elemental silicon-I, Pt substitutional complexed with a Sn substitutional, net spin 1 μB at charge +1 and 0 μB at charge 0 / hybrid DFT (HSE06) (remark: the spin is unsure; such energies were too low in their lab check) / vertical emission energy for radiative capture of an electron by the defect in charge state +1: 0.64 eV / vertical excitation energy from the defect level to the CBM, initial charge state 0: 0.94 eV / vertical optical emission energy, defect to valence band, charge 0 before capture: 0.19 eV / vertical photoionisation energy for hole release from charge state +1: 0.50 eV
amorphous form of In2O3, O atom (bonded to 4 In; 2.35 Å from the defect) at an O vacancy (charge +2; the missing O was bonded to 3 In; nearest metals In at 2.2 Å, In at 2.6 Å, In at 2.7 Å, In at 3.4 Å and In at 3.7 Å) / DFT (r2SCAN) (remark: such values missed their lab check; a learned potential made the glass; includes a lasting rearrangement of the glass) / ¹⁷O QCC (C_Q): 3.96 MHz / quadrupole asymmetry parameter η: 0.35
gaseous AlBr3(SMe2)⁺, doublet, cation of: tribromo(dimethyl sulfide)aluminium / ωB97X-D3(BJ) / Hirshfeld atomic charge of Al: 0.37 e / lowest Br Hirshfeld atomic charge: -0.09 e / highest net charge on an individual bromine atom from Hirshfeld population analysis: 0.09 e / Hirshfeld charge on the dimethyl sulfide ligand: 0.52 e / Al Hirshfeld spin population: 0.01 / min. Hirshfeld spin on one Br atom: 0.00
alpha-trisilicon tetranitride, Al interstitial defect / DD-RSH-CAM (remark: a lower state may be missing; this method missed its lab check) / maximum stable charge state, q_max: 3 e / minimum stable charge state: -3 e
Cu2CaGe2 (I4/mmm, #139) / DFT (r2SCAN) (remark: not checked against measurements) / specific Sharvin conductance, (001) plane: 0.691 ×10¹⁵ S/m² / specific Sharvin conductance, (100) plane: 0.541 ×10¹⁵ S/m² / specific Sharvin conductance, (110) plane: 0.541 ×10¹⁵ S/m² / specific Sharvin conductance, (101) plane: 0.573 ×10¹⁵ S/m² / specific Sharvin conductance, (111) plane: 0.555 ×10¹⁵ S/m² / direction-averaged specific Sharvin conductance: 0.600 ×10¹⁵ S/m²
clean Ta(110) surface, surface Ta atom (bonded to 10 Ta, and to 2 O and C of the adsorbate; level with the adsorbate-free surface's top heavy atom) beside reacted acetic acid (split into C2H3O (on Ta) and OH (on Ta)), coverage 0.81 per nm² / RPBE ΔSCF on r2SCAN+rVV10 geometries (remark: other products may be lower) / E_B(Ta 4f7/2) (E_F = 0, calibrated to one experimental line): 22.33 eV / Ta 4f7/2 core-level shift with respect to the substrate line: 0.76 eV
Hf(NMe2)4 adsorbed on bare CoSi2(111), ending in a Si-Co-Si trilayer, coverage 0.91 per nm², intact / rev-vdW-DF2 (remark: not checked against measurements) / adsorption energy E_ads (negative = exothermic): -3.28 eV
loss of one Cl atom from adsorbed Al(CH3)Cl2 to the Al/Rh-terminated RhAl(110) surface, leaving Al(CH3)Cl* and Cl* / rev-vdW-DF2 (remark: this method puts whole depositions too far uphill) / ΔE_rxn (species adsorbed separately): -0.07 eV
gaseous HfCl2 / ωB97M(2)//PBE0-D3(BJ) / S–T gap (positive when the singlet is lower): 39.9 kJ mol⁻¹
SiC (P63mc), V on Si's site at the single Shockley stacking fault (4,2) on (0001), 6H polytype, Zhdanov numbers counted towards the Si face, charge +1 / DFT (r2SCAN) / QTAIM charge of V in the site adjacent to the fault plane: 1.70 e / d_NN(V), site closest to fault plane: 1.919 Å / Q_Bader(V), far from the fault: 1.72 e / V nearest-neighbour distance far from the fault plane: 1.921 Å
gas-phase ion-pair formation e⁻ + SnMe3(NH2) → SnMe2(NH2)⁺ + CH3⁻ + e⁻ / PBE0-D3(BJ)//ωB97X-D3(BJ) (remark: not checked against measurements) / thermochemical onset at 0 K: 9.02 eV
gas-phase dissociation SnH3(NHtBu)⁻ → SnH2(NHtBu) + H⁻ / ωB97M-V//ωB97X-D3(BJ) (remark: not checked against measurements; the ion is at best metastable) / E_diss at 0 K: 1.99 eV
unsupported 5-cation-layer ZrO2 (011) slab cleaved from the antipolar Pbca phase, indexed on a 10.1 × 5.3 × 5.1 Å cell, bare / r2SCAN+rVV10 (remark: not checked against measurements) / mean cation–O bond length for 2-coordinate O at the surface: 2.02 Å / mean Bader charge q_B of μ_2-O at the surface: -1.28 e / mean cation–O bond length for 3-coordinate O at the surface: 2.14 Å / mean Bader charge q_B of μ_3-O at the surface: -1.32 e
isolated Mo adatom on Cu(100) with 25% In in the top layer / r2SCAN+rVV10 (remark: the adatom is metastable, as it's lower once it enters or rearranges the surface; the adatom is partly embedded, or the surface buckles under it; functionals disagree on its spin; the added element's arrangement is assumed) / place-exchange energy with a surface atom: -0.515 eV
adsorbed NO on silicon-terminated MoSi2(10-11) (hexagonal polymorph) / r2SCAN+rVV10//rev-vdW-DF2 (remark: the same calculation in rev-vdW-DF2 missed its lab check; some starts fell apart, so it may be short-lived) / E_ads (negative if bound): -2.62 eV / E_f [NH3(g)/H2O(g)/H2(g) reference]: 1.84 eV
clean Rh(111) surface, Cl atom (bonded to 3 Rh of the surface; one of 2 alike) of reacted Si2Cl6 (split into 2 × Cl2Si (on Rh) and 2 × Cl (on Rh)), coverage 1.01 per nm² / r2SCAN on r2SCAN+rVV10 geometries (remark: other products may be lower) / net Bader charge of the chlorine atom in the ground state: -0.39 e / final-state Bader charge of Cl, including the core-hole charge: 0.00 e / core-hole-induced increase in the adsorbate's Bader electron count (overestimates CT): 0.71